Calculated properties

a thermal average over PBEsol's bands (fitted to HSE06's) gives α-PbO2-type GeO2 in Pbcn (carriers: electrons) a m*_cond (electrons, HSE06 bands) of 0.260 m₀.
a thermal average over PBEsol's bands (fitted to HSE06's) gives LiHoSe2 in R-3m (carriers: electrons) a m*_cond (electrons, HSE06 bands) of 0.412 m₀.
a thermal average over PBEsol's bands (fitted to HSE06's) gives GaZn2AgSe4 in I-4 (carriers: electrons) a m*_cond (electrons, HSE06 bands) of 0.135 m₀.
a thermal average over PBEsol's bands (fitted to HSE06's) predicts that Cu2InGaO4 in P-3m1 has a m*_cond (electrons, HSE06 bands) of 0.459 m₀.
a thermal average over PBEsol's bands (fitted to HSE06's) predicts that HoKS2 in R-3m (carriers: electrons) has a m*_cond (electrons, HSE06 bands) of 0.546 m₀.
a thermal average over PBEsol's bands (fitted to HSE06's) gives Rb2O2 in Immm (carriers: electrons) a m*_cond (electrons, HSE06 bands) of 0.712 m₀.
a thermal average over PBEsol's bands (fitted to HSE06's, with spin-orbit coupling) gives tungsten(IV) selenide (WSe2) in P6_3/mmc a m*_cond (electrons, HSE06 bands) of 0.414 m₀.
a thermal average over PBEsol's bands (fitted to HSE06's) gives GaMg2BiO6 in R3 (carriers: electrons) a m*_cond (electrons, HSE06 bands) of 0.417 m₀.
a thermal average over PBEsol's bands (fitted to HSE06's) gives cadmium phosphorus triselenide (Cd2P2Se6) in R-3 a m*_cond (electrons, HSE06 bands) of 0.214 m₀.
a thermal average over PBEsol's bands (fitted to HSE06's, with spin-orbit coupling) predicts that ordered BaSn2Te2.5Se0.5 in P-3m1 (carriers: both) has a m*_cond (electrons, HSE06 bands) of 0.201 m₀ and a conductivity effective mass of holes from the HSE06 band structure of 0.198 m₀.
a thermal average over PBEsol's bands (fitted to HSE06's) predicts that beryllium diphosphide (BeP2) in P2_1 (carriers: electrons) has a m*_cond (electrons, HSE06 bands) of 0.492 m₀.
a thermal average over PBEsol's bands (fitted to HSE06's) gives delafossite copper indium oxide in R-3m (carriers: electrons) a m*_cond (electrons, HSE06 bands) of 0.468 m₀.